Computed values

Crystal  Space group  Case  Functional  Density of states within about 0.2 eV of the Fermi energy [states/eV per atom]
tetragonal Ir8Cu (110) surface  I4/mmm  film thickness 5.7 Å  r2SCAN meta-GGA  1.064
cubic BaIrGe (001) surface  P213  film thickness 10.1 Å  rev-vdW-DF2  0.465
rhombohedral Ti4Ru (11-20) surface  R-3m  film thickness 4.4 Å  vdW-DF-cx  1.702
orthorhombic BaCoSi2  Pmmn  -  r2SCAN meta-GGA  0.514
BaRh2GeP  -  (100)-oriented film, thickness ~8 Å, Co replacing the outermost Rh atoms  HISS  0.227
hexagonal Pd3Cu (0001) surface  P63/mmc  film thickness 8.9 Å  BEEF-vdW  1.312
tetragonal Ti2Rh3  I4/mmm  -  HSE12  0.530
hexagonal Ti4AuC2As (11-20) surface  P-6m2  film thickness 7.7 Å  HSE06 hybrid DFT  0.380